Simulation summary

DFT-PBE predicts that RuCuAl (Fmmm) has a density of states within about 0.4 eV of the Fermi level of 0.555 states/eV per atom.
optB88-vdW gives TiPtSe4 (P-3m1) a density of states within about 0.4 eV of the Fermi level of 0.312 states/eV per atom.
DFT-PBEsol gives Co8AsP3 (Pm) (remark: doubtful) a density of states within about 0.4 eV of the Fermi level of 0.940 states/eV per atom and a spin polarisation near the Fermi level of -10.80 %.
DFT (LDA) predicts that tetragonal SnO has a density of states within about 0.4 eV of the Fermi level of 0.049 states/eV per atom.
DFT-PBE gives neutral interstitial Sb (Sbᵢ) in ordered GaP₀.₅Sb₀.₅ (R3m) (28-site supercell) a density of states within about 0.4 eV of the Fermi level of 0.129 states/eV per atom.
DFT-PBEsol predicts that ordered Ga₀.₅Al₀.₅ (C2/m) has a density of states within about 0.4 eV of the Fermi level of 0.400 states/eV per atom.
DFT-PBE predicts that MnSnSbAsO₈ (Cm) (remark: doubtful) has a density of states within about 0.4 eV of the Fermi level of 0.107 states/eV per atom and a spin polarisation near the Fermi level of 53.47 %.
DFT-PBE gives a S-on-N substitution (S_N) (next to 3 Mg and 2 Sn) in MgSnN₂ (P-6m2) (on 1 of 16 sublattice sites) a density of states within about 0.4 eV of the Fermi level of 0.049 states/eV per atom.
DFT-PBE gives a neutral As antisite on the Si site (As_Si) in FeSiAs (F-43m) (24-site supercell) a density of states within about 0.4 eV of the Fermi level of 0.693 states/eV per atom.
DFT-r2SCAN gives a Hg-on-Ga substitution (Hg_Ga) in PtGa (P2₁3) (on 1 of 16 sublattice sites) (remark: doubtful) a density of states within about 0.4 eV of the Fermi level of 0.269 states/eV per atom.
DFT-PBEsol predicts that a neutral N interstitial in TaNb2N3 (P-6m2) (24-atom cell) (remark: doubtful) has a density of states within about 0.4 eV of the Fermi level of 0.208 states/eV per atom.
DFT (LDA) predicts that a Ti-on-vanadium substitution (Ti_V) in rock salt VC (12.5% Ti doping) has a density of states within about 0.4 eV of the Fermi level of 0.487 states/eV per atom.